Simulation summary

Compound, Space group, Case, Theory, Result
La2AuIn8, P4/mmm, "Pt substituting for Au, 1 in 4", HSE06, substitution energy -1.34 eV
cubic Ga3CoSc, No. 221, "Si_Ga defect (14-fold site), substitution level 1/18", rVV10, substitution energy 0.19 eV
rhombohedral Ge2Si5C5Sn2, No. 160, "Al_Ge defect (site 2 of 2), substitution level 1/6", r2SCAN, density of states within about 0.4 eV of the Fermi level 0.133 states/eV per atom
monoclinic PtIrCa4, No. 15, "(001) slab, film 10.5 angstroms in thickness", r2SCAN, theoretical band gap 0.00 eV